Simulation summary

We ran rev-vdW-DF2 on HfTaPt2S8 [P2/m] and found that its DOS within ~0.4 eV of E_F is 0.382 states/eV per atom. When NiZn₂Li₃Na₃O₆ [P31m] is calculated with hybrid DFT (HSE06), the maximum spin magnetic moment on a single atom is 1.648 Bohr magnetons. We ran EV93 on K2BaMnV2O8 [P-3m1] (+1% biaxial strain in the (11-20) plane) and found that its maximum spin magnetic moment on a single atom is 4.430 Bohr magnetons. When ordered Zr₀.₆Ti₀.₄S₁.₄Se₀.₆ [P3m1] is calculated with rev-vdW-DF2, the V/N is 21.9 A^3/atom. When CuMoO4 [C2/c] is calculated with vdW-DF, the DOS within ~0.4 eV of E_F is 0.446 states/eV per atom, the spin polarization ratio near the Fermi energy is -29.71 % and the maximum spin magnetic moment on a single atom is 0.497 Bohr magnetons. When C8H6S2 [P21/c] (+3.6% shear strain between [001] and [010]) is calculated with r2SCAN+D3(BJ), the mean NN distance is 1.197 Å, the shortest C–neighbor distance in the first coordination shell is 1.078 Å and the longest C bond length in the first coordination shell is 1.438 Å. We ran PBE0 on NbCuO₃ [P2₁/c] (+1.6% biaxial strain in the (100) plane) and found that its threshold energy for strong absorption (10 per micrometer) is 2.951 eV, its 589 nm reflectivity is 21.94 %, its optical constant n at 589 nm is 2.763, its optical extinction coefficient at a wavelength of 589 nm is 0.000, its optical constant n at 193 nm is 2.541 and its optical extinction coefficient at a wavelength of 193 nm is 0.543. When Ir₂YP₂ [P4/nmm] is calculated with DFT (r2SCAN), the DOS within ~0.2 eV of E_F is 0.343 states/eV per atom. When V5CuCo4 [P4/mmm] is calculated with DFT-PBEsol, the density is 8.034 g/cc, the mean NN distance is 2.492 Å, the a is 2.547 Å, the lattice parameter c is 17.65 Å and the average Co-site bond length (13 nearest neighbors) is 2.582 Å. We ran DFT-PBEsol on UFe4B [P6/mmm] (remark: doubtful) and found that its DOS within ~0.4 eV of E_F is 1.368 states/eV per atom, its spin polarization ratio near the Fermi energy is -24.91 % and its maximum spin magnetic moment on a single atom is 1.349 Bohr magnetons. When C₈H₆Se₂ [P2₁/c] (at 4 GPa) is calculated with rVV10, the V/N is 10.2 A^3/atom. We ran DFT-PBEsol on half-Heusler ErNiBi [F-43m] and found that its V/N is 21.7 A^3/atom. When RuMn₄Nb₅ [P4/mmm] (+2% biaxial strain in the (001) plane) is calculated with DFT (r2SCAN) (remark: doubtful: the average over energy may be far from the value at the Fermi level itself, and can even change the other way), the DOS within ~0.2 eV of E_F is 0.423 states/eV per atom. We ran BEEF-vdW on MoLaO₄ [I4₁/a] and found that its maximum spin magnetic moment on a single atom is 0.741 Bohr magnetons. When NbW4Mo5 [P4/mmm] (-1% uniaxial strain along [001]) is calculated with DFT (r2SCAN), the mean strain normal to the load axis is 0.238 %. We ran DFT (r2SCAN) on ZnBr₂ [I-42d] and found that its electron effective mass m* is 0.37 m_0. When CoTa₄Ti₅ [P4/mmm] is calculated with SOGGA11, the DOS within ~0.2 eV of E_F is 1.508 states/eV per atom. We ran DFT-PBEsol on CoNi₂Si [F-43m] (remark: without LO-TO splitting) and found that its highest-frequency Γ mode without LO–TO splitting is 308 1/cm. When Zr4PtCu [I422] (+2% biaxial strain in the (100) plane) is calculated with hybrid DFT (HSE06), the calculated band-gap energy is 0.00 eV. When ScTi4Ga5 [P4/mmm] is calculated with PET-OMat-S (machine-learned potential), the lowest zone-center optical phonon frequency (negative if imaginary) is 63.11 1/cm. We ran DFT-PBEsol on TaCo2Al [Fm-3m] (-1% biaxial strain in the (110) plane) and found that its element-resolved orbital moment for the most magnetic element is 0.052 Bohr magnetons, its strain energy per atom is 3.615 meV/atom and its average in-plane normal stress (+ tensile, − compressive) is -4.299 GPa. When Si9C7 [P3m1] (at 4 GPa) is calculated with r2SCAN+rVV10, the relative volume change is -4.052 %. We ran MACE-MPA-0 (machine-learned potential) on Ga₆ScY₅La₃ [F222] and found that its E_form is -0.44 eV atom⁻¹. We ran PET-OMat-S (machine-learned potential) on ZnCu₂Zr₅ [I4/mmm] and found that its E_form is -0.12 eV atom⁻¹.